Computed values

DFT (LDA) run on TaMoSeTe3, sheet finished: electronic DOS in a window of about ±0.2 eV centered on the Fermi energy = 0.650 states/eV per atom
PBE+D3(BJ) run on trigonal TiMoSSe3 in P3m1, same cell size and shape as WMoSSe3 (remark: doubtful) finished: electronic DOS in a window of about ±0.2 eV centered on the Fermi energy = 0.280 states/eV per atom
TPSS run on NaPt3Al in P6/mmm, -1% uniaxial strain along [0001] (remark: doubtful) finished: electronic DOS in a window of about ±0.2 eV centered on the Fermi energy = 0.330 states/eV per atom
DFT-PBEsol run on rhombohedral Co2AgCu in R3m, under biaxial strain of +2% in the (0001) plane, other dimensions fixed finished: electronic DOS in a window of about ±0.2 eV centered on the Fermi energy = 0.620 states/eV per atom, mean Fermi speed = 4.528 10⁵ m/s, degree of spin polarisation around EF = -49.52 %, largest local magnetic moment (spin contribution) = 1.698 Bohr magnetons, strain energy = 12.51 meV atom⁻¹, mean in-plane stress σ∥ (positive = tensile) = 7.709 GPa
DFT-PBEsol run on monoclinic HfVN2F2 in Pm, shear strain of +2.25% between the [100] and [010] directions finished: electronic DOS in a window of about ±0.2 eV centered on the Fermi energy = 0.407 states/eV per atom, degree of spin polarisation around EF = 99.87 %, largest local magnetic moment (spin contribution) = 0.762 Bohr magnetons, strain energy = -0.900 meV atom⁻¹
optB88-vdW run on cubic vanadium dioxide (VO2) in Fm-3m, under 6 GPa pressure finished: electronic DOS in a window of about ±0.2 eV centered on the Fermi energy = 0.655 states/eV per atom, mean Fermi speed = 1.440 10⁵ m/s, degree of spin polarisation around EF = 100 %, largest local magnetic moment (spin contribution) = 1.095 Bohr magnetons
DFT-r2SCAN run on BiSbO4 in P-4m2 (remark: doubtful) finished: electronic DOS in a window of about ±0.2 eV centered on the Fermi energy = 0.106 states/eV per atom
LAK run on Sr2NbTiO6 in P4/mmm finished: electronic DOS in a window of about ±0.2 eV centered on the Fermi energy = 0.188 states/eV per atom
LAK run on tetragonal LiCu4PAs2 in P4/mmm, under 16 GPa pressure finished: electronic DOS in a window of about ±0.2 eV centered on the Fermi energy = 0.266 states/eV per atom
WC run on rhombohedral Li4Au2SnPb in R3m finished: electronic DOS in a window of about ±0.2 eV centered on the Fermi energy = 0.259 states/eV per atom
DFT-PBEsol run on HfMoN2 in P-6m2, +4.5% shear strain between [11-20] and [1-100] finished: electronic DOS in a window of about ±0.2 eV centered on the Fermi energy = 0.434 states/eV per atom, mean Fermi speed = 4.794 10⁵ m/s, shear stress component = 1.549 GPa
WC run on cubic Ta3Mg in Pm-3n finished: electronic DOS in a window of about ±0.2 eV centered on the Fermi energy = 1.325 states/eV per atom
DFT-r2SCAN run on L21 Co2VSi, same cell size and shape as Co2FeSi finished: electronic DOS in a window of about ±0.2 eV centered on the Fermi energy = 0.613 states/eV per atom, mean Fermi speed = 2.546 10⁵ m/s, degree of spin polarisation around EF = 99.62 %, largest local magnetic moment (spin contribution) = 1.192 Bohr magnetons
DFT-PBEsol run on ZrN in P63/mmc, +3% biaxial strain in the (0001) plane, other dimensions held finished: electronic DOS in a window of about ±0.2 eV centered on the Fermi energy = 0.259 states/eV per atom, strain energy = 40.22 meV atom⁻¹, mean in-plane stress σ∥ (positive = tensile) = 17.43 GPa
DFT-PBE run on trigonal MnRuCo2Sn2 in P-3m1 finished: electronic DOS in a window of about ±0.2 eV centered on the Fermi energy = 0.470 states/eV per atom, degree of spin polarisation around EF = 45.63 %, largest local magnetic moment (spin contribution) = 3.257 Bohr magnetons
RPBE run on zinc-blende gallium bismuthide, biaxial ε∥ = -1%, (110) plane finished: electronic DOS in a window of about ±0.2 eV centered on the Fermi energy = 0.114 states/eV per atom, strain energy = 1.090 meV atom⁻¹, mean in-plane stress σ∥ (positive = tensile) = -0.637 GPa
GFN1-xTB (tight binding) run on corundum-type titanium(III) oxide in R-3c, biaxial ε∥ = +1%, (10-10) plane finished: electronic DOS in a window of about ±0.2 eV centered on the Fermi energy = 1.845 states/eV per atom, strain energy = 1.633 meV atom⁻¹, mean in-plane stress σ∥ (positive = tensile) = 2.092 GPa
DFT (LDA) run on CsCeO2 in P4/mmm (remark: doubtful) finished: electronic DOS in a window of about ±0.2 eV centered on the Fermi energy = 1.218 states/eV per atom, degree of spin polarisation around EF = 54.81 %
TPSS run on cubic YTiO3 in Pm-3m finished: electronic DOS in a window of about ±0.2 eV centered on the Fermi energy = 0.381 states/eV per atom
DFT (LDA) run on hexagonal BeAl in P-6m2, under 12 GPa pressure finished: electronic DOS in a window of about ±0.2 eV centered on the Fermi energy = 0.384 states/eV per atom, mean Fermi speed = 11.28 10⁵ m/s
DFT (LDA) run on tetragonal HfAu2 in I4/mmm finished: electronic DOS in a window of about ±0.2 eV centered on the Fermi energy = 0.487 states/eV per atom, mean Fermi speed = 3.101 10⁵ m/s
DFT-PBEsol run on hexagonal PdAgSn2Al2 in P-6m2 finished: electronic DOS in a window of about ±0.2 eV centered on the Fermi energy = 0.339 states/eV per atom
WC run on tetragonal Au4NBr in I-4m2 finished: electronic DOS in a window of about ±0.2 eV centered on the Fermi energy = 0.194 states/eV per atom
DFT-PBEsol run on Al4SbN3 in Cm finished: electronic DOS in a window of about ±0.2 eV centered on the Fermi energy = 0.246 states/eV per atom